crystal, system, theory, remark, isotropic component of the ¹⁷⁷Hf hyperfine tensor [MHz], ¹⁷⁷Hf dipolar HFC A_dip (A∥ = A_iso + 2A_dip) [MHz]
monoclinic hafnium(IV) oxide, "H-La pair (H_i–La_Hf), charge -1, spin 1/2, about C1 symmetry, nucleus: Hf with 7 O at 2.04 to 2.24 Å, 5.64 Å from the atom with the most spin", DD-PBE0 on HSE06 geometries, "hardly checked against measurements for such a metal; this charge is never the stable one; the orbital term is left out, and may be large; the isotropic part lacks core polarization", 14.3, -0.39